According to DFT-LDA, AlB2-type CrB2 (space group P6/mmm) has a magnetic moment per atom of 0.00 Bohr magnetons per atom.